Computed values

CaCO3 in P212121 | an optimally tuned hybrid | calculated bandgap energy 9.37 eV
Cu2RuO3 in R-3m | r²SCAN | calculated bandgap energy 0.00 eV
Ca3 Co3 Fe2 O12 in Pm, #6 | r2SCAN+U | calculated bandgap energy 0.00 eV
CdTiN2 in Pna21 | HSE06 | calculated bandgap energy 3.06 eV